C28H26N4NiS4 (P-1, triclinic)
functional: r2SCAN+rVV10 shifted to the HSE06 gap
refractive index at long wavelengths: 1.84
electronic permittivity: 3.39
refractive index at 589 nm: 1.89
birefringence at long wavelengths: 0.317
birefringence at 589 nm: 0.360
Abbe number: 22

C9H18Cl2N6OS (P-1, triclinic)
functional: r2SCAN+rVV10 shifted to the HSE06 gap
refractive index at long wavelengths: 1.80
electronic permittivity: 3.23
refractive index at 589 nm: 1.88
birefringence at long wavelengths: 0.504
birefringence at 589 nm: 0.648
onset of direct absorption at 1 per μm: 3.43 eV